{"compound": "Ge-alloyed polar Pca2₁ ZrO₂ with Ge on 6.25% of cation sites", "system": "stress-free, one quasi-random Zr30Ge2O64 cell, uniform polarization reversal through the tetragonal structure", "method": "PBEsol", "remark": "the same calculation in r2SCAN+rVV10 missed its lab check; real films switch at far lower fields", "intrinsic E_c from the steepest slope of the path (forward) [MV/cm]": 9.7, "intrinsic coercive field for backward switching, from the steepest slope of the energy path [MV/cm]": 7.7}
{"compound": "wurtzite AlN containing 16.7 at.% boron relative to total cations", "system": "(0001) film at -3% biaxial strain, one quasi-random Al40B8N48 cell, uniform polarization reversal through the layered hexagonal structure", "method": "LDA", "remark": "the same calculation in r2SCAN+rVV10 missed its lab check; real films switch at far lower fields", "intrinsic E_c from the steepest slope of the path (forward) [MV/cm]": 51.7, "intrinsic coercive field for backward switching, from the steepest slope of the energy path [MV/cm]": 51.7}
{"compound": "polar o-Hf₀.₅Zr₀.₅O₂ with 6.25% of the cations replaced by Be and 3.12% of the O sites left vacant as compensation", "system": "stress-free, one quasi-random Hf15Zr15Be2O62 cell, uniform polarization reversal with oxygen crossing the cation planes, through Pbcm", "method": "r2SCAN+rVV10", "remark": "this method missed its lab check; real films switch at far lower fields", "intrinsic E_c from the steepest slope of the path (forward) [MV/cm]": 20.4, "intrinsic coercive field for backward switching, from the steepest slope of the energy path [MV/cm]": 22.1}
{"compound": "polar o-ZrO₂ co-doped with cation-site Ga (3.12%) and anion-site F (1.56%)", "system": "stress-free, one quasi-random Zr31GaO63F cell, uniform polarization reversal with oxygen crossing the cation planes, through Pbcm", "method": "LDA", "remark": "the same calculation in r2SCAN+rVV10 missed its lab check; real films switch at far lower fields", "intrinsic E_c from the steepest slope of the path (forward) [MV/cm]": 12.7, "intrinsic coercive field for backward switching, from the steepest slope of the energy path [MV/cm]": 12.7}
{"compound": "polar orthorhombic (Pca21) Hf0.5Zr0.5O2 with Sc on 6.25% of the cation sites and compensating vacancies on 1.56% of the O sites", "system": "(001) film at 0% biaxial strain, one quasi-random Hf15Zr15Sc2O63 cell, uniform polarization reversal through the tetragonal structure", "method": "r²SCAN", "remark": "the same calculation in r2SCAN+rVV10 missed its lab check; real films switch at far lower fields", "intrinsic E_c from the steepest slope of the path (forward) [MV/cm]": 12.4, "intrinsic coercive field for backward switching, from the steepest slope of the energy path [MV/cm]": 10.8}
{"compound": "polar o-Hf₀.₅Zr₀.₅O₂ co-doped with cation-site Gd (3.12%) and anion-site F (1.56%)", "system": "stress-free, one quasi-random Zr16Hf15GdO63F cell, uniform polarization reversal through the tetragonal structure", "method": "PBEsol", "remark": "the same calculation in r2SCAN+rVV10 missed its lab check; real films switch at far lower fields", "intrinsic E_c from the steepest slope of the path (forward) [MV/cm]": 12.5, "intrinsic coercive field for backward switching, from the steepest slope of the energy path [MV/cm]": 13.1}
{"compound": "polar o-HfO₂ with 3.12% of the cations replaced by Ba and 1.56% of the O sites left vacant as compensation", "system": "(111) film at +1% biaxial strain, one quasi-random Hf31BaO63 cell, uniform polarization reversal with the polar and spacer layers swapping roles", "method": "r2SCAN+rVV10", "remark": "this method missed its lab check; real films switch at far lower fields", "intrinsic E_c from the steepest slope of the path (forward) [MV/cm]": 14.6, "intrinsic coercive field for backward switching, from the steepest slope of the energy path [MV/cm]": 12.6}
{"compound": "charge-compensated Gd/Ga co-doped polar orthorhombic ZrO₂ (Pca2_1) with Gd on 3.12% and Ga on 3.12% of cation sites and vacancies on 1.56% of O sites", "system": "stress-free, one quasi-random Zr30GdGaO63 cell, uniform polarization reversal with oxygen crossing the cation planes, through Pbcm", "method": "PBEsol", "remark": "the same calculation in r2SCAN+rVV10 missed its lab check; real films switch at far lower fields", "intrinsic E_c from the steepest slope of the path (forward) [MV/cm]": 13.9, "intrinsic coercive field for backward switching, from the steepest slope of the energy path [MV/cm]": 13.3}
{"compound": "Ti-alloyed polar Pca2₁ Hf₀.₅Zr₀.₅O₂ with Ti on 6.25% of cation sites", "system": "(001) film at +1% biaxial strain, one quasi-random Hf15Zr15Ti2O64 cell, uniform polarization reversal with oxygen crossing the cation planes, through Pbcm", "method": "r2SCAN+rVV10", "remark": "this method missed its lab check; real films switch at far lower fields", "intrinsic E_c from the steepest slope of the path (forward) [MV/cm]": 14.6, "intrinsic coercive field for backward switching, from the steepest slope of the energy path [MV/cm]": 14.7}
{"compound": "wurtzite AlN containing 50 at.% scandium relative to total cations", "system": "stress-free, one quasi-random Al24Sc24N48 cell, uniform polarization reversal through the layered hexagonal structure", "method": "r2SCAN+rVV10", "remark": "this method missed its lab check; real films switch at far lower fields", "intrinsic E_c from the steepest slope of the path (forward) [MV/cm]": 3.8, "intrinsic coercive field for backward switching, from the steepest slope of the energy path [MV/cm]": 3.1}
{"compound": "charge-compensated Y/Ti co-doped polar orthorhombic HfO₂ (Pca2_1) with Y on 6.25% and Ti on 3.12% of cation sites and vacancies on 1.56% of O sites", "system": "stress-free, one quasi-random Hf29Y2TiO63 cell, uniform polarization reversal with oxygen crossing the cation planes, through Pbcm", "method": "PBEsol", "remark": "the same calculation in r2SCAN+rVV10 missed its lab check; real films switch at far lower fields", "intrinsic E_c from the steepest slope of the path (forward) [MV/cm]": 17.3, "intrinsic coercive field for backward switching, from the steepest slope of the energy path [MV/cm]": 18.8}
{"compound": "polar o-Hf₀.₅Zr₀.₅O₂ with 6.25% of the cations replaced by Y and 1.56% of the O sites left vacant as compensation", "system": "(001) film at +1% biaxial strain, one quasi-random Hf15Zr15Y2O63 cell, uniform polarization reversal with oxygen crossing the cation planes, through Pbcm", "method": "r²SCAN", "remark": "the same calculation in r2SCAN+rVV10 missed its lab check; real films switch at far lower fields", "intrinsic E_c from the steepest slope of the path (forward) [MV/cm]": 17.7, "intrinsic coercive field for backward switching, from the steepest slope of the energy path [MV/cm]": 17.2}
{"compound": "calcium- and titanium-codoped wurtzite AlN, with 12.5% and 12.5% of cation sites occupied, respectively", "system": "stress-free, one quasi-random Al36Ca6Ti6N48 cell, uniform polarization reversal through the layered hexagonal structure", "method": "PBEsol", "remark": "the same calculation in r2SCAN+rVV10 missed its lab check; real films switch at far lower fields", "intrinsic E_c from the steepest slope of the path (forward) [MV/cm]": 18.4, "intrinsic coercive field for backward switching, from the steepest slope of the energy path [MV/cm]": 16.5}
{"compound": "wurtzite AlN containing 50 at.% yttrium relative to total cations", "system": "stress-free, one quasi-random Al24Y24N48 cell, uniform polarization reversal through the layered hexagonal structure", "method": "r2SCAN+rVV10", "remark": "this method missed its lab check; real films switch at far lower fields", "intrinsic E_c from the steepest slope of the path (forward) [MV/cm]": 15.1, "intrinsic coercive field for backward switching, from the steepest slope of the energy path [MV/cm]": 15.8}
{"compound": "polar o-ZrO₂ with 6.25% of the cations replaced by Y and 1.56% of the O sites left vacant as compensation", "system": "stress-free, one quasi-random Zr30Y2O63 cell, uniform polarization reversal with the polar and spacer layers swapping roles", "method": "PBEsol", "remark": "the same calculation in r2SCAN+rVV10 missed its lab check; real films switch at far lower fields", "intrinsic E_c from the steepest slope of the path (forward) [MV/cm]": 7.3, "intrinsic coercive field for backward switching, from the steepest slope of the energy path [MV/cm]": 5.7}
{"compound": "polar o-Hf₀.₅Zr₀.₅O₂ with 6.25% of the cations replaced by Al and 1.56% of the O sites left vacant as compensation", "system": "(111) film at -1% biaxial strain, one quasi-random Hf15Zr15Al2O63 cell, uniform polarization reversal with the polar and spacer layers swapping roles", "method": "r²SCAN", "remark": "the same calculation in r2SCAN+rVV10 missed its lab check; real films switch at far lower fields", "intrinsic E_c from the steepest slope of the path (forward) [MV/cm]": 7.4, "intrinsic coercive field for backward switching, from the steepest slope of the energy path [MV/cm]": 4.7}
{"compound": "polar orthorhombic (Pca21) Hf0.5Zr0.5O2 with Ge on 6.25% of the cation sites and uncompensated vacancies on 1.56% of the O sites", "system": "stress-free, one quasi-random Hf15Zr15Ge2O63 cell, uniform polarization reversal through the tetragonal structure", "method": "r2SCAN+rVV10", "remark": "this method missed its lab check; the tetragonal structure is distorted; real films switch at far lower fields", "intrinsic E_c from the steepest slope of the path (forward) [MV/cm]": 10.6, "intrinsic coercive field for backward switching, from the steepest slope of the energy path [MV/cm]": 10.9}
{"compound": "polar o-ZrO₂ with 6.25% of the cations replaced by Y and 1.56% of the O sites left vacant as compensation", "system": "(001) film at +1% biaxial strain, one quasi-random Zr30Y2O63 cell, uniform polarization reversal through the tetragonal structure", "method": "r2SCAN+rVV10", "remark": "this method missed its lab check; the tetragonal structure is no minimum here, so the path may pass by others; real films switch at far lower fields", "intrinsic E_c from the steepest slope of the path (forward) [MV/cm]": 7.7, "intrinsic coercive field for backward switching, from the steepest slope of the energy path [MV/cm]": 6.2}
{"compound": "wurtzite GaN with Mg on 8.33% of the cation sites and Hf on 8.33% of the cation sites", "system": "stress-free, one quasi-random Ga40Mg4Hf4N48 cell, uniform polarization reversal through the layered hexagonal structure", "method": "r2SCAN+rVV10", "remark": "this method missed its lab check; real films switch at far lower fields", "intrinsic E_c from the steepest slope of the path (forward) [MV/cm]": 31.4, "intrinsic coercive field for backward switching, from the steepest slope of the energy path [MV/cm]": 29.7}
{"compound": "polar o-phase HfO₂ with Ce replacing 12.5% of the cations plane by plane, in adjacent cation planes normal to its b axis", "system": "stress-free, Hf28Ce4O64 cell, uniform polarization reversal with the polar and spacer layers swapping roles", "method": "r2SCAN+rVV10", "remark": "this method missed its lab check; another path to the same state is lower; real films switch at far lower fields", "intrinsic E_c from the steepest slope of the path (forward) [MV/cm]": 14.0, "intrinsic coercive field for backward switching, from the steepest slope of the energy path [MV/cm]": 14.0}
{"compound": "wurtzite ZnO containing 66.7 at.% magnesium relative to total cations", "system": "stress-free, one quasi-random Mg32Zn16O48 cell, uniform polarization reversal through the layered hexagonal structure", "method": "r2SCAN+rVV10", "remark": "this method missed its lab check; the path passes a structure below both polar states; real films switch at far lower fields", "intrinsic E_c from the steepest slope of the path (forward) [MV/cm]": 10.7, "intrinsic coercive field for backward switching, from the steepest slope of the energy path [MV/cm]": 10.7}
{"compound": "polar orthorhombic (Pca21) HfO2", "system": "(111) film at -1% biaxial strain, uniform polarization reversal with oxygen crossing the cation planes, through Pbcm", "method": "PBEsol", "remark": "the same calculation in r2SCAN+rVV10 missed its lab check; real films switch at far lower fields", "intrinsic E_c from the steepest slope of the path (forward) [MV/cm]": 17.7, "intrinsic coercive field for backward switching, from the steepest slope of the energy path [MV/cm]": 17.7}
{"compound": "o-HfO₂ (Pca2₁, polar) with 3.12% of O sites vacant and uncompensated", "system": "stress-free, Hf32O62 cell, uniform polarization reversal with the polar and spacer layers swapping roles", "method": "r²SCAN", "remark": "the same calculation in r2SCAN+rVV10 missed its lab check; another path to the same state is lower; real films switch at far lower fields", "intrinsic E_c from the steepest slope of the path (forward) [MV/cm]": 15.5, "intrinsic coercive field for backward switching, from the steepest slope of the energy path [MV/cm]": 13.7}
{"compound": "polar orthorhombic (Pca21) HfO2 with Ti on 6.25% of the cation sites", "system": "(001) film at -3% biaxial strain, one quasi-random Hf30Ti2O64 cell, uniform polarization reversal through the tetragonal structure", "method": "PBEsol", "remark": "the same calculation in r2SCAN+rVV10 missed its lab check; the tetragonal structure is no minimum here, so the path may pass by others; real films switch at far lower fields", "intrinsic E_c from the steepest slope of the path (forward) [MV/cm]": 21.2, "intrinsic coercive field for backward switching, from the steepest slope of the energy path [MV/cm]": 21.3}